Computed values

adlayer of chd on Ir(100), 1.86 nm² cell, chd: 1,3-cyclohexadiene / optB88-vdW//rev-vdW-DF2 (remark: not checked against measurements; a forced packing, past saturation) / mean adsorption energy per adsorbate (negative if bound) (3.2 per nm²): -2.11 eV / mean adsorption energy per adsorbate (negative if bound) (4.3 per nm²): -1.27 eV
an adlayer of NO on Al/Cu-terminated θ-CuAl2(101), 1.41 nm² cell / r2SCAN+rVV10//rev-vdW-DF2 (remark: not checked against measurements; at best metastable in rev-vdW-DF2) / mean adsorption energy per adsorbate (negative if bound) (0.7 per nm²): -3.08 eV